DFT results

| Compound | Symmetry | Case | Theory | Remark | Result |
|---|---|---|---|---|---|
| Br1 I1 Sc1 | P2$_{1}$/m | - | r2SCAN+D3(BJ) | - | volume per atom 29.9 Å3/atom |
| ZnTe | F-43m | Hf substituting for Zn, 25% Hf | r2SCAN+D3(BJ) | - | total spin moment per cell 1.906 μB; largest local magnetic moment (spin contribution) 0.966 μB |
| ordered Sr$_{0.8}$Ca$_{0.2}$S | I4/mmm | neutral hydrogen in an interstitial position (H$_\text{i}$), 30-atom host supercell | DSH | doubtful | calculated widest DOS gap near the Fermi level E$_{F}$ 2.417 eV |
| Cu4 Pd1 | I4/m | - | PET-OMAD-S (machine-learned potential) | - | compression modulus 159 GPa |